crystal; symmetry; case; functional; result
Ca5Pd2In; I4/mcm; (110) surface, outermost layer Pd, subsurface 2 Ca and, on the other side, outermost layer Ca4Pd2, subsurface Pd; DFT-r2SCAN; "average surface energy 0.84 J m-2; average of the principal surface stresses (mean of both faces, tension positive) 0.0 N/m"
Y5Pt3; P6_3/mcm; (10-11) surface, outermost layer YPt, subsurface Y and, on the other side, outermost layer Y, subsurface Pt; DFT-r2SCAN; "average surface energy 1.10 J m-2; average of the principal surface stresses (mean of both faces, tension positive) 0.4 N/m"
PdVS2; P-6m2; (10-11) surface, outermost layer S, subsurface V and, on the other side, outermost layer S, subsurface Pd; DFT-r2SCAN; "average surface energy 1.15 J m-2; average of the principal surface stresses (mean of both faces, tension positive) 1.7 N/m"
YCo2Al10; Cmcm; (001) surface, outermost layer half a layer of Al, subsurface Al and Co2Al2 and, on the other side, outermost layer half a layer of Al, subsurface YAl4; DFT-r2SCAN; "average surface energy 1.22 J m-2; average of the principal surface stresses (mean of both faces, tension positive) 2.4 N/m"
ordered Hg0.2Cd0.8O; I4/m; (110) surface, outermost layer HgO, subsurface CdO and, on the other side, outermost layer CdO, subsurface CdO and CdO; DFT-r2SCAN; "average surface energy 0.98 J m-2; average of the principal surface stresses (mean of both faces, tension positive) 1.8 N/m"
V2MoSe2S4; P3m1; (0001) surface, outermost layer S, subsurface V, S and Se; r²SCAN+rVV10; "average surface energy 0.18 J m-2; cleavage energy 22.5 meV/Å²; average of the principal surface stresses (mean of both faces, tension positive) 0.0 N/m"
Ti5Mn3; P4/mmm; (100) surface, outermost layer Ti3Mn, subsurface Ti2Mn2 and, on the other side, outermost layer Ti2Mn2, subsurface Ti3Mn; DFT-r2SCAN; "average surface energy 1.71 J m-2; average of the principal surface stresses (mean of both faces, tension positive) 2.3 N/m"
Ag2CuVTe4; P-42m; (111) surface, ending in V over Te and, on the other side, ending in Ag2Cu over 3 Te; r²SCAN+rVV10; "average surface energy 0.56 J m-2; average of the principal surface stresses (mean of both faces, tension positive) 0.2 N/m"
Ni3Cu; R-3m; (10-11) surface, outermost layer Cu, subsurface Ni and, on the other side, outermost layer Ni, subsurface Ni and Ni; DFT-r2SCAN; "average surface energy 2.22 J m-2; average of the principal surface stresses (mean of both faces, tension positive) 1.6 N/m"
IrV3O9; C2/c; (001) surface, ending in half a plane of IrO over O; r²SCAN+U; "average surface energy 0.97 J m-2; onset of empty surface states below the bulk CB edge 0.57 eV; average of the principal surface stresses (mean of both faces, tension positive) 0.4 N/m"
Cu2O; Pn-3m; (221) surface, ending in half a plane of Cu over O; DFT-r2SCAN; "average surface energy 0.84 J m-2; average of the principal surface stresses (mean of both faces, tension positive) 0.7 N/m"
ThGeSe; I4/mmm; (101) surface, outermost layer Se, subsurface Th and, on the other side, outermost layer Ge, subsurface Se; DFT-r2SCAN; "average surface energy 1.13 J m-2; average of the principal surface stresses (mean of both faces, tension positive) 1.5 N/m"
Li3Al2; R-3m; (01-12) surface, ending in Li over Li and Al and, on the other side, ending in Li over Al; DFT-r2SCAN; "average surface energy 0.88 J m-2; average of the principal surface stresses (mean of both faces, tension positive) 0.3 N/m"
La14MgIn; P4/mmm; (001) surface, outermost layer 4 La, subsurface La2MgIn and, on the other side, outermost layer 4 La, subsurface 4 La and La2MgIn; DFT-r2SCAN; "average surface energy 0.77 J m-2; average of the principal surface stresses (mean of both faces, tension positive) 0.7 N/m"
ZnGa2GeN4; I-42m; (101) surface, outermost layer half a layer of Zn, subsurface N; DFT-r2SCAN; "average surface energy 2.48 J m-2; occupied surface-state level above the bulk VBM 0.94 eV; onset of empty surface states below the bulk CB edge 0.24 eV; average of the principal surface stresses (mean of both faces, tension positive) -0.8 N/m"
Sr2MgAu4Al3; P-4m2; (100) surface, ending in SrMgAu2Al over SrAu2Al2 and, on the other side, ending in SrAu2Al2 over SrMgAu2Al; DFT-r2SCAN; "average surface energy 0.92 J m-2; average of the principal surface stresses (mean of both faces, tension positive) 0.4 N/m"
CeCo2Ge2; I4/mmm; (101) surface, outermost layer Ce, subsurface Co and, on the other side, outermost layer Co, subsurface Ge; DFT-r2SCAN; "average surface energy 1.72 J m-2; average of the principal surface stresses (mean of both faces, tension positive) 0.1 N/m"
Hf2S3; Cc; (001) surface, ending in 3 S over 3 Hf, 3 S and Hf and, on the other side, ending in Hf over 3 S; DFT-r2SCAN; "average surface energy 0.85 J m-2; average of the principal surface stresses (mean of both faces, tension positive) -1.2 N/m"
Nb2Ru3Ge2; R3m; (10-14) surface, outermost layer 3 Ru, subsurface NbGe and, on the other side, outermost layer NbGe, subsurface NbGe; DFT-r2SCAN; "average surface energy 2.71 J m-2; average of the principal surface stresses (mean of both faces, tension positive) 3.4 N/m"
Sr3YMg4; P4/mmm; (100) surface, ending in half a plane of Mg over Sr3Y; DFT-r2SCAN; "average surface energy 0.71 J m-2; average of the principal surface stresses (mean of both faces, tension positive) 0.4 N/m"
gamma-WO3; -; (010) surface, outermost layer half a layer of O, subsurface half a layer of O and W2O3; DFT-r2SCAN; "average surface energy 0.93 J m-2; occupied surface-state level above the bulk VBM 0.22 eV; average of the principal surface stresses (mean of both faces, tension positive) 1.4 N/m"
BaAlGeF; P4/nmm; (001) surface, ending in half a plane of Ba over 2 F and, on the other side, ending in half a plane of Ba over Ge; DFT-r2SCAN; "average surface energy 0.83 J m-2; average of the principal surface stresses (mean of both faces, tension positive) 0.1 N/m"
LaScGe; I4/mmm; (101) surface, outermost layer Sc, subsurface La and, on the other side, outermost layer La, subsurface Ge; DFT-r2SCAN; "average surface energy 1.26 J m-2; average of the principal surface stresses (mean of both faces, tension positive) 1.3 N/m"
R-phase Mg23Al30; -; (10-11) surface, outermost layer Al, subsurface Mg and, on the other side, outermost layer Mg, subsurface Mg and Mg2Al; DFT-r2SCAN; "average surface energy 0.76 J m-2; average of the principal surface stresses (mean of both faces, tension positive) 1.0 N/m"